DFT results

Formula, Space group, Method, Result
Cs3Au3As2, Cmcm, DFT (r2SCAN), magnetic moment per atom 0.00 μB per atom
SbNS2F6, No. 12, r²SCAN+D4, magnetic moment per atom 0.00 μB per atom
BiCdO2Cl, P21/m, r²SCAN+rVV10, magnetic moment per atom 0.00 μB per atom
B3PS6, No. 146, hybrid DFT (HSE06), calculated lowest direct bandgap 2.91 eV
Co2TaLiH6, No. 225, DFT (r2SCAN), incompressibility 170 GPa
InKBr2, No. 62, r²SCAN+rVV10, formation energy -1.34 eV atom⁻¹
BeNi2Si2, No. 139, DFT (r2SCAN), theoretical density 5.58 g/cm³; energy relative to the most stable decomposition products 245 meV atom⁻¹; crystal binding energy relative to isolated atoms 4.71 eV atom⁻¹; density of states at the Fermi level 0.21 per eV per atom
SnMgCa, No. 216, DFT (r2SCAN), theoretical density 3.35 g/cm³; energy relative to the most stable decomposition products 94 meV atom⁻¹; crystal binding energy relative to isolated atoms 2.91 eV atom⁻¹